compound	symmetry	case	functional	remark	defect formation energy [eV]
InGa$_6$P$_3$As$_4$	R3m	neutral P-on-Ga antisite (site 4 of 6), 42-atom cell, μ$_i$ = μ$_i$(pure element)	r²SCAN+D3(BJ)	doubtful: it includes the strain energy of another functional's geometry	2.92
hexagonal perovskite Ba$_3$LaRu$_2$O$_9$	-	neutral Ru self-interstitial, 30-atom cell, μ$_i$ = μ$_i$(pure element)	r²SCAN	-	3.00
potassium metatantalate	C2/m	neutral interstitial Li atom, 30-atom cell, μ$_i$ = μ$_i$(pure element)	HSE06	-	0.56
Pb$_3$SSe$_2$	C2/c	neutral Se self-interstitial, 36-atom cell, μ$_i$ = μ$_i$(pure element)	SevenNet-0 (machine-learned potential)	-	1.16
Ti$_3$PtSi$_4$	Pm	neutral Ti vacancy (site 2 of 3), 32-atom cell, μ$_i$ = μ$_i$(pure element)	vdW-DF2	doubtful: it includes the strain energy of another functional's geometry	0.85
monoclinic Mo4SSeTe6	Cm, #8	neutral Se on the Te site (site 3 of 6), relative to the pure elements, supercell of 24 atoms	r²SCAN+rVV10	-	-0.65
CuSbSnS$_4$	Imma	neutral Cu self-interstitial, 28-atom cell, μ$_i$ = μ$_i$(pure element)	HSE06	doubtful: it includes the strain energy of another functional's geometry	0.43
Ti3FeS6	P-31c	neutral Fe-on-Ti antisite (site 2 of 2), 40-atom cell, from the pure elements	MACE-MPA-0 (machine-learned potential)	-	2.90